We ran r2SCAN meta-GGA on the Sc–W complex (ScHf–WHf) in ordered Hf$_{0.5}$Zr$_{0.5}$O$_2$ (#7) (polar orthorhombic phase, alternating Hf/Zr (001) layers, charge state +1) (remark: such values missed their lab check) and found that its initial-state O 1s BE shift vs. pristine bulk (one atom, 0.9 Å from defect center) is 1.55 eV, its initial-state O 1s BE shift vs. pristine bulk (one atom, 2.0 Å from defect center) is -0.04 eV, its initial-state O 1s BE shift vs. pristine bulk (one atom, 2.3 Å from defect center) is -0.09 eV, its initial-state O 1s BE shift vs. pristine bulk (one atom, 2.5 Å from defect center) is 0.82 eV, its O 1s binding energy shift from the defect-free crystal in the initial-state approximation, for one atom 2.6 Å from the defect centre (lower value of 2 site types at this distance) is 0.40 eV and its initial-state O 1s core-level binding energy shift relative to the pristine crystal for an atom 2.6 Å from the defect center (higher value of 2 inequivalent site types at that distance) is 0.87 eV.
When Mg on Hf's site next to Si on Hf's site in HfO2 (Pca21) (charge -1, spin 1/2, about C1 symmetry, nucleus: O with 1 Si at 1.89 Å and 2 Hf at 2.09 to 2.21 Å, 2.19 Å from the atom with the most spin) is calculated with HSE06 hybrid DFT (remark: this charge is never the stable one; the electron may be partly the host's own), the ¹⁷O Fermi contact term is -56.0 MHz, the axial component of the ¹⁷O hyperfine tensor, (A∥ − A$_{iso}$)/2 is -41.2 MHz, the ¹⁷O quadrupolar coupling constant C$_Q$ is -3.13 MHz, the asymmetry parameter η is 0.51, the ∫(ρ↑ − ρ↓) dV over the atom's Voronoi cell is 0.241 electrons and the PAW-sphere s spin population of the atom is 0.008 electrons.
When one impact of a neutral 25 eV Cl atom on Si(100)-(2×1), with one Br on each dimer atom (incident along the normal, aimed at a point 0.1 Å from the highest Si atom, on a line that passes 0.77 Å from Br 2.1 Å above the top and 0.10 Å from Si at the top, slab at 0 K, depths below the host's highest atom, negative above it) is calculated with r2SCAN molecular dynamics (remark: one trajectory, not a mean), the depth of the incident particle at 31.7 fs is -3.01 Å, the depth of the incident particle at 40.2 fs is -2.90 Å, the depth of the incident particle at 66.3 fs is -3.24 Å, the depth of the incident particle at 96 fs is -4.21 Å, the depth of the incident particle at 110.3 fs is -4.71 Å and the depth of the incident particle at 139.1 fs is -5.69 Å.
We ran r2SCAN meta-GGA on an O atom (bonded to 2 Ga and 1 Zn; 3.92 Å from the defect) at interstitial H (charge -1; as a hydroxyl; nearest metals Ga at 2.5 Å, Zn at 2.5 Å, Zn at 2.5 Å, Zn at 2.6 Å and Ga at 2.7 Å) in a-Ga-Zn-O (cation ratio Ga:Zn = 2:1) (remark: not checked against measurements; a learned potential made the glass; metals trap two of the electrons; includes a lasting rearrangement of the glass; without the cell's charged background, about 0.2 eV higher per unit of positive charge; with the core hole its sign may differ) and found that its initial-state O 1s core-level binding energy shift relative to the O average in the defect-free film is 0.26 eV and its O 1s BE shift (initial state only, same atom, defective minus pristine) is 0.05 eV.
When Pd on the Al site (PdAl) in ordered AlSb$_{0.75}$As$_{0.25}$ (#215) (ordered alloy) is calculated with r2SCAN+rVV10 (remark: this charge state isn't settled), the nearest-neighbor Pd-As distance (charge state -1) is 2.48 Å and the off-center distance of the Pd dopant, charge state -1 is 0.16 Å.
When an O atom (bonded to 3 In at 2.08 to 2.17 Å) in amorphous-phase In$_2$O$_3$ (quenched sample no. 6, free of defects) is calculated with LAK on r2SCAN geometries (remark: such values missed their lab check; a learned potential made the glass), the ¹⁷O NMR quadrupolar coupling parameter C_Q is 3.54 MHz.
When interstitial Cr in 2H-MoTe2 (P63/mmc) is calculated with r2SCAN+rVV10 (remark: a lower state may be missing), the number of singly occupied orbitals in the +2 charge state is 4, the number of singly occupied orbitals in the +1 charge state is 1, the number of singly occupied orbitals in the -1 charge state is 3, the m$_{loc}$(Cr), q = +2, PAW-sphere projection is 3.40 μB, the m$_{loc}$(Cr), q = +1, PAW-sphere projection is 1.23 μB and the m$_{loc}$(Cr), q = -1, PAW-sphere projection is 2.09 μB.
We ran r2SCAN meta-GGA on interstitial P (P$_\text{i}$) in TiSi (titanium monosilicide) (#62) (additional low-energy P_i geometry, neighbours Ti ×4 and Si ×2, nearest pristine-lattice Ti site at 1.85 Å) and found that its lowest of the three local vibrational mode energies of P (host atoms fixed) is 34 meV, its energy quantum of the second-highest of the three localised phosphorus vibrations with the host held fixed is 51 meV and its ħω_max of the three P modes (fixed host) is 63 meV.
When InP (F-43m) with Al on 3.12% of the In sites (6.1×10²⁰ cm⁻³) (periodic array of neutral dopants, at the undoped r2SCAN+rVV10 lattice, site symmetry -43m) is calculated with r2SCAN meta-GGA (remark: not checked against measurements), the average bond length around Al is 2.400 Å, the distance of Al from the ideal lattice position is 0.00 Å and the mean undoped-host bond length at the substitution site is 2.549 Å.
We ran LAK on r2SCAN geometries on a Zn atom (neighbours O at 1.98, 1.99, 2.06 and 2.08 Å; nearest metal Zn at 2.82 Å; 4.18 Å from the defect) at an O vacancy with one H 3.8 Å away (charge 0; as H on metal; the missing O was bonded to 2 In and 1 Zn; the metals nearest to the vacant site are Zn at 1.6 Å, Ga at 1.8 Å, Zn at 2.2 Å, Zn at 3.1 Å and In at 3.1 Å) in non-crystalline In–Ga–Zn oxide with [In]:[Ga]:[Zn] = 2:1:2 (remark: not checked against measurements; a learned potential made the glass; the isotropic part lacks core polarization; this form is never the stable one in HSE06) and found that its isotropic ⁶⁷Zn hyperfine coupling constant is 23.8 MHz, its smallest-magnitude principal component of the zinc-67 hyperfine interaction is 22.9 MHz, its intermediate-magnitude principal component of the zinc-67 hyperfine interaction is 23.1 MHz and its largest-magnitude principal value of the ⁶⁷Zn hyperfine tensor is 25.3 MHz.
When vacancy-mediated Cd diffusion in Al$_3$Ni$_2$ (#164) (starting pair Cd_Ni–V_Ni, lowest pair with Cd at Al's site, elemental or spontaneous-vacancy rich limits, no competing compounds) is calculated with r2SCAN meta-GGA (remark: this method missed its lab check; an upper bound; diffusion in real samples may be far faster), the diffusion activation energy at the equilibrium vacancy concentration under Ni-rich conditions is 4.35 eV and the diffusion activation energy at the equilibrium vacancy concentration under Al-rich conditions is 2.75 eV.
When the Ga–Si complex (GaSi–SiC) in 4H-silicon carbide (#186) (4H polytype, charge 0, spin 1/2, on the hexagonal site of Si and the quasi-cubic site of C, about Cs symmetry, nucleus: Ga with 3 C at 1.95 to 1.96 Å and 1 Si at 2.29 Å, part of the defect, 2.29 Å from the atom with the most spin) is calculated with PBEsol on HSE06 geometries (remark: a mean over unlike nuclei or directions), the e²qQ/h for ⁶⁹Ga is 43.9 MHz and the ∫(ρ↑ − ρ↓) dV over the atom's Voronoi cell is 0.140 electrons.
We ran rev-vdW-DF2 on F at a subsurface interstitial site of the CsCl-structured RuSi(110) surface terminated by both Ru and Si (weakest-bound F at 9.6 atoms/nm² (7/cell), most stable subsurface site at depth ≤ 2.15 Å, others still adsorbed) (remark: this method missed its lab check on pure metals; a host atom moved far off its site; metastable, as a structure with a displaced host atom lies over 1 eV lower; reference state: metastable, as a structure with another adatom moved lies lower) and found that its relative energy (on-surface fluorine taken as zero) is 3.69 eV.
We ran RPBE on rescaled r2SCAN geometries on a free-standing 1.06 nm thick (100) film of TiN (titanium nitride) (#225) (thickness: 5 atomic layers, top-side adsorbate: ordered N at 5.6 atoms/nm², temperature: 300 K, transport direction: [011]) (remark: not checked against measurements) and found that its width-normalized ballistic conductance is 14.5 G₀/nm, its ballistic conductance normalised to cross-sectional area is 1.05 ×10¹⁵ S/m², its ballistic G/A as a fraction of the bulk value is 0.856, its conductivity relative to bulk at the same constant relaxation time is 0.718 and its ballistic conductance ratio G/G$_{clean}$ (same crystallographic direction) is 0.835.
We ran r2SCAN meta-GGA on a Zn atom (bonded to 4 O; 2.86 Å from the defect) at an O vacancy holding two H (charge +2; as one H on metal and a hydroxyl; the missing O was bonded to 4 In; nearest metals In at 2.2 Å, In at 2.2 Å, In at 2.5 Å, Zn at 3.0 Å and In at 3.1 Å) in non-crystalline In–Ga–Zn oxide with [In]:[Ga]:[Zn] = 2:1:3 (remark: not checked against measurements; a learned potential made the glass; includes a lasting rearrangement of the glass; without the cell's charged background, about 0.2 eV higher per unit of positive charge; with the core hole its sign may differ) and found that its initial-state Zn 1s core-level binding energy shift relative to the Zn average in the defect-free film is 0.07 eV and its Zn 1s BE shift (initial state only, same atom, defective minus pristine) is 0.02 eV.
We ran binary-encounter-Bethe (BEB) theory on G0W0 levels//ωB97X-D3(BJ) on gaseous GaH2(OH2) (name: aquadihydridogallium) (remark: not checked against measurements) and found that its electron collisional ionisation rate coefficient in a Maxwellian plasma with kT_e = 2 eV is 6.7e-16 m³/s, its electron collisional ionisation rate coefficient in a Maxwellian plasma with kT_e = 3 eV is 3.4e-15 m³/s, its electron collisional ionisation rate coefficient in a Maxwellian plasma with kT_e = 5 eV is 1.5e-14 m³/s and its electron collisional ionisation rate coefficient in a Maxwellian plasma with kT_e = 10 eV is 6e-14 m³/s.
When Rh on the W site (RhW) in WO$_3$ (tungsten trioxide) (#14) (chemical potentials referenced to the elemental phases) is calculated with HSE06 hybrid DFT (remark: a hybrid suits this metal reservoir poorly; not checked against measurements), the formation energy with the Fermi level at midgap is 8.32 eV, the favoured charge state with the Fermi energy at the middle of the band gap is -1 e, the formation energy in the +3 charge state with the Fermi level at the valence band maximum is 6.43 eV, the formation energy in the +1 charge state with the Fermi level at the valence band maximum is 7.93 eV, the formation energy in the 0 charge state with the Fermi level at the valence band maximum is 8.74 eV and the formation energy in the -1 charge state with the Fermi level at the valence band maximum is 9.91 eV.
We ran PBE0-D3(BJ)//ωB97X-D3(BJ) on the bimolecular gas-phase exchange RuF5 + SiCl4 → RuClF4 + SiCl3F (remark: not checked against measurements) and found that its H(products) − H(reactants) at 298 K is -110.5 kJ/mol.
We ran RPBE on a single Au atom adsorbed on the Rh(111) surface at a biaxial tensile strain of 3% (remark: not checked against measurements) and found that its lowest-barrier direction's hop activation energy is 0.115 eV.
When h-BN-like ZnO with 25% Be substitution on the cation sublattice, layers constrained to be planar (+3% biaxial strain relative to the wurtzite phase's (0001) plane, one Zn$_{36}$Be$_{12}$O$_{48}$ SQS cell) is calculated with r2SCAN meta-GGA (remark: not checked against measurements), the total energy difference with respect to the wurtzite-phase film is 152.0 meV per formula unit.
When a Si dangling bond (backed by three Si, a centre of the Pb family) near the interface of SiO$_2$/Si$_{0.75}$Ge$_{0.25}$(110) strained to Si (0.7 Å into the Si0.75Ge0.25 from interface 2, total charge 0, reaction: Si-H + HF → Si-F + H2) is calculated with r2SCAN meta-GGA (remark: one path at one site in one model; an end point may not be fully relaxed; the products have a lower arrangement; not checked against measurements), the final-state energy E$_{FS}$ measured from the neutral passivated site and gas-phase HF at infinite separation is 0.58 eV.
When an unsupported (001) nanosheet of 5 cation layers taken from the θ polymorph of Al$_2$O$_3$ (C2/m) (Miller indices referred to a 11.8 × 2.9 × 5.6 Å cell, clean surface) is calculated with r2SCAN+rVV10 (remark: not checked against measurements), the surface stress component parallel to the 2.90 Å lattice vector (positive = tensile) is -3.28 N/m and the surface stress perpendicular to the 2.90 Å cell edge (tensile positive) is 3.10 N/m.
When gaseous Sn(OH)4 (name: tetrahydroxotin) is calculated with G0W0@ωB97X-D3(BJ)//ωB97X-D3(BJ) (remark: not checked against measurements), the binding energy of occupied level 2, counted from the highest, with levels of like energy grouped is 12.4 eV, the binding energy of occupied level 3, counted from the highest, with levels of like energy grouped is 13.1 eV, the binding energy of occupied level 4, counted from the highest, with levels of like energy grouped is 13.4 eV, the binding energy of occupied level 5, counted from the highest, with levels of like energy grouped is 14.2 eV, the binding energy of occupied level 6, counted from the highest, with levels of like energy grouped is 17.0 eV and the binding energy of occupied level 7, counted from the highest, with levels of like energy grouped is 18.8 eV.
When a free-standing wurtzite (P6_3mc) GaN(0001) slab with 7 cation layers (2×2 supercell, 3 × (OH⁻ on the +P face, H⁺ on the −P face), 1 Y_Ga per 35 Å² cell in the outermost +P cation layer) is calculated with r2SCAN+rVV10 (remark: this method missed its lab check), the Y segregation energy relative to the slab centre (negative if favourable) is -3.623 eV per Y.